Computed values

[r2SCANh] Ag4In4PoO4(SeO4)7 in Cm: net moment = 0.00 μB per atom
[r²SCAN] AcPt2In in P63/mmc: net moment = 0.00 μB per atom
[r²SCAN] Ga2SiSe in I-42d: density = 4.42 g/cm³, energy above competing phases = 37 meV/atom, cohesive energy = 3.53 eV/atom
[r²SCAN] (001) SrYScTe4 surface in Pnma: surface energy = 0.50 J/m²
[r2SCAN+rVV10] iron diboride in Pnma: net moment = 0.00 μB per atom
[r2SCAN+rVV10] ZnGa9As9S in R3m: net moment = 0.00 μB per atom
[a learned potential, on slabs that it relaxed and DFT didn't] Ni2VTe3 in P21/m: mean surface energy of the equilibrium shape, from slabs that a learned potential relaxed and DFT didn't = 0.435 J/m², share of the equilibrium shape on its main form of face, from slabs that a learned potential relaxed and DFT didn't = 54 %, flatness of the equilibrium shape, from slabs that a learned potential relaxed and DFT didn't = 3.44, elongation of the equilibrium shape, from slabs that a learned potential relaxed and DFT didn't = 1.12, sphericity of the equilibrium shape, from slabs that a learned potential relaxed and DFT didn't = 0.71
[derived from HSE06, and from the study of self-trapping (r2SCAN+rVV10, with the carrier's self-interaction removed), with any spin-orbit correction] matteuccite (NaHSO4·H2O): calculated band gap, with any spin-orbit shift, less the depth of the self-trapped hole's level = 4.05 eV
[r²SCAN] BaSnSb2 in P4/nmm: net moment = 0.00 μB per atom
[r²SCAN] LiCuO2 in C2/m: elongation of the equilibrium shape = 2.03, flatness of the equilibrium shape = 2.49, share of the equilibrium shape on its main form of face = 58 %, mean surface energy of the equilibrium shape = 0.54 J/m², formation energy of a 5 nm particle = -1.198 eV per atom, sphericity of the equilibrium shape = 0.67
[r²SCAN] ZrW15C16 in Fmm2: energy of formation = -0.14 eV per atom
[r²SCAN] (0001) Li2BaMg(PO4)2 surface in P-3: ionization potential = 5.36 eV